formula; symmetry; method; remark; result
MnPd7; Fm-3m; TPSS; not the ground state; "average DOS within approximately ±0.2 eV of the Fermi level 1.235 states/eV per atom; max. atomic spin moment m_s 4.080 μ_B"
ZrIrAl; P6_3/mmc; HSE06 hybrid DFT; -; average DOS within approximately ±0.2 eV of the Fermi level 0.379 states/eV per atom
delafossite PdCoO2; R-3m; r2SCAN meta-GGA; -; "average DOS within approximately ±0.2 eV of the Fermi level 0.133 states/eV per atom; Hill-averaged shear modulus G_H 94.64 GPa; modulus of elasticity (Hill average) 249.8 GPa; C11 343.4 GPa; C12 138.5 GPa; C13 142.8 GPa"
NbAl5; Amm2; SOGGA11; -; "average DOS within approximately ±0.2 eV of the Fermi level 0.398 states/eV per atom; ħω_p (directional average) 5.018 eV; (ρλ)_avg over directions 14.13 10⁻¹⁶ Ω m²"